clean Cu(111), surface Cu atom (bonded to 9 Cu, and to O of the adsorbate; 0.1 Å above the adsorbate-free surface's top heavy atom; one of 2 alike) beside the adsorbed product of the step Cu(acac)2 → Cu(acac)* + acac*, at a coverage of 1.14/nm² by PBEsol ΔSCF on r2SCAN+rVV10 geometries (remark: its lab check passed, but had no case like this; the product may have lower forms) => Cu 2p3/2 binding energy (referenced to the Fermi level, calibrated to one measured line) 932.40 eV, Cu 2p3/2 binding energy shift relative to the substrate peak -0.41 eV